Computed values

At the transition-state theory on ωB97M-V//r2SCAN+rVV10 (no better than guessing on published processes) level, the initial uptake of (benzene)(1,3-cyclohexadiene)ruthenium with no inhibitor on amorphous Si3N4 film surface (4.3 NH2/nm² and 4.3 NH/nm²) against amorphous SiO2 film surface (4.1 OH/nm²) (precursor pressure at the surface 10 Pa) (remark: r2SCAN+rVV10 missed its lab check on sticking probabilities; first steps on ideal surfaces, not a film's selectivity; one patch of a glass that a learned potential made; the limits are for a further step that takes 1 s or no time; the slab has a lower form; this approach missed its lab check on selectivity; uptake on Si3N4 may be too low; uptake on SiO2 may be too low) shows a lower limit of the base-10 logarithm of the rate of uptake on Si3N4 relative to that on SiO2 at 150 °C of -19.4, a lower limit of the base-10 logarithm of the rate of uptake on Si3N4 relative to that on SiO2 at 250 °C of -18.3, an upper limit of the base-10 logarithm of the uptake rate on Si3N4 relative to SiO2 at 150 °C of -15.9 and an upper limit of the base-10 logarithm of the uptake rate on Si3N4 relative to SiO2 at 250 °C of -10.1.

According to PBEsol (partly with r2SCAN force constants) + T-matrix and Boltzmann transport, substitutional Mn on the Ga site in wurtzite GaN (No. 186) (charge state 0, 4 unpaired spins, isotropic average) (remark: the same calculation in r2SCAN missed its lab check; leaves out scattering by the defect's spin or reorientation; from a small supercell, whose images affect the defect strongly; sensitive to a small gap between the defect's levels) has a phononic thermal conductivity at 300 K with 1 × 10¹⁷ defects per cubic centimeter of 224 W/m-K, a κ_ph (T = 300 K, n_def = 1 × 10¹⁸ cm⁻³) of 222 W/m-K, a phonon contribution to the thermal conductivity at 300 K with 1 × 10¹⁹ defects per cm³ of 207 W/m-K, a κ_L at 300 K with 1 × 10²⁰ defects/cm³ of 133 W/m-K and a 300 K lattice thermal conductivity at a defect density of 1E21 cm-3 of 46.3 W/m-K.

At the ωB97X-D3(BJ) level, gaseous MoO(Si(OH)3)F3 shows a permanent dipole moment of 1.21 D.

At the ωB97M-V//ωB97X-D3(BJ) level, Cl-atom loss on electron ionization of gaseous NHCl2 (products: NHCl⁺ + Cl + 2 e⁻) (remark: not checked against measurements; a ground state's spin is unsure) shows a thermodynamic energy threshold E_thr at 0 K of 12.47 eV.

At the DFT-PBEsol level, Mo on B's site in zinc-blende BP (F-43m) (charge -1) (remark: from a small supercell, whose images affect the defect strongly) shows a Mo–P distance to the 4 nearest P neighbors of 2.21 Å and a harmonic molybdenum–phosphorus stretch constant for the 4 closest phosphorus atoms of 18.5 eV/Å².

According to one-shot HSE06 on r2SCAN+rVV10 orbitals and geometries, a vacuum-separated ZrO2 (011) slab containing 8 cation planes and constructed from the non-centrosymmetric orthorhombic structure (space group Pca2_1) (polar axis [001], HF-covered surfaces (1 HF/38 Å² each)) (remark: not checked against measurements; includes the effect of the field from its faces' net charge; it may have no barrier to the lower form; only metastable) has a slab energy in excess of the bulk crystal and free HF at 0 K, divided by the total area of both surfaces of 0.566 J/m² and a relative energy (references: bulk monoclinic P21/c and free HF, 0 K) of 229.5 meV per cation.

According to r2SCAN+rVV10, Me2AlCl on bare Ta(110) (undissociated, 0.81 molecules/nm²) (remark: this method missed its lab check; counts from the monomer, though the vapour can be largely dimers; at best metastable, as a reacted form is lower in r2SCAN+rVV10) has an adsorption energy (negative if bound) of -2.38 eV.

At the RPBE//rev-vdW-DF2 level, CCHCHCHC* → CHCHCHC* + C* on N-precovered Rh(111) (4.0 N/nm²) (cell cross-section 1.01 nm^2) shows an E_a from the adsorbed reactant of 1.98 eV and a change in transition-state energy from the clean surface, with both energies relative to the gas of 0.65 eV.

At the HSE06 on r2SCAN geometries level, an O atom (bonded to 3 In; 3.68 Å from the defect) at an O vacancy (charge 0; the missing O was bonded to 3 In; nearest metals In at 1.7 Å, In at 2.1 Å, In at 2.3 Å, In at 3.3 Å and In at 4.0 Å) in In2O3 in the amorphous state (remark: such values missed their lab check; a learned potential made the glass; the structure isn't a minimum in HSE06; it may ionize in a larger cell) shows a ¹⁷O quadrupolar coupling constant C_Q of 5.17 MHz.

According to r2SCAN-D4//ωB97X-D3(BJ), the gas-phase ion-pair formation e⁻ + Hdmae → NMe2⁻ + CH2CH2OH⁺ (rearranged) + e⁻ (parent molecule: 2-dimethylaminoethanol) (remark: not checked against measurements) has a thermodynamic energy threshold E_thr at 0 K of 9.06 eV.

According to binary-encounter-Bethe (BEB) theory on Hartree-Fock orbitals with an ωB97M-V threshold, gaseous Ru(CO)4(CNMe) (name: tetracarbonyl(methyl isocyanide)ruthenium) (remark: not checked against measurements; Hartree-Fock's electronic state may differ from DFT's) has a peak total electron-impact ionisation cross-section of 21.4 Å² and a peak position of the electron-impact ionization cross section of 88 eV.

According to r2SCAN + one-dimensional multiphonon theory with HSE06 coupling, interstitial H next to interstitial N in monoclinic HfO2 (P21/c) (net spin 1 μB at charge +1 and 0 μB at charge 0, in a metastable form at charge 0) (remark: one charge is never the lowest (negative U); the host also self-traps holes; from an extrapolated curve; near or past the s-wave limit, so it only shows fast capture; depends on where the coupling is taken; such values missed their lab check badly, and real capture can be far faster) has a direct non-radiative multiphonon capture cross-section for holes at 300 K, defect initially in charge state 0 of 2.4e-14 cm².

At the DFT (LDA) level, a rutile (110) TiO2/ZrO2 SL (3 and 1 cation planes in turn, stress-free, space group P1, the ideal rutile cell's axes a ≤ b) (remark: the same calculation in r2SCAN+rVV10 missed its lab check; the rutile cell can't hold a distortion that may lower it; functionals give different space groups; the cell is polar, so this may be a frozen ferroelectric's response; undoped rutile TiO2 comes out much too soft) shows an ω_soft (E ∥ a) of 117 cm-1, a soft-mode wavenumber along b of 71 cm-1, an ω_soft (E ∥ c) of 67 cm-1, a relative contribution of the soft mode to the lattice dielectric constant along a of 0.49, a soft-mode share of the b-axis lattice permittivity of 0.10 and a soft-mode fraction of the ionic dielectric constant along c of 0.12.

According to DD-PBE0, a peroxide defect (q = +2) formed by hole self-trapping in amorphous In-Zn oxide with In:Zn = 1:3 (on atoms up to a few Å from a valence-band-edge O atom initially bound to Zn at 1.93 and 2.03 Å and to In at 2.09 Å, Fermi energy at the conduction band edge, with respect to the perfect film) (remark: a learned potential made the glass; not checked against measurements, and a related check on crystals missed; one site in one model) has an energy of formation for charge state +2 of 2.21 eV.

At the r2SCAN-D4/SMD//B3LYP-D4 level, the hydrolytic cleavage by H3O⁺(aq) of the Si–O bond in Si(CH3)3-OSi(CH3)3 (1 M etchant, +3 explicit H2O, direct reaction, no adduct formed) (remark: this method missed its lab check; a structure keeps a stray imaginary mode; probably too high, as the hydronium must stay beside the bond) shows a Gibbs free energy of activation ΔG‡ at 25 °C for the greatest climb from the reactants or any previously reached minimum of 94.6 kJ/mol and a log₁₀(k_TST/s⁻¹) per bond (25 °C, [etchant] = 1 M) of -3.8.

According to rev-vdW-DF2, an ordered monolayer of the alkyne C14H26 (R-C≡CH → RCC* + ½ H2, R = dodecyl) on bare Ru(0001) surface (Γ = 5.29 molecules nm⁻², 1/cell) (remark: this kind of calculation missed its lab check) has a monolayer height, measured from the uncoated surface's highest atom to the molecules' highest atom with H omitted of 17.0 Å.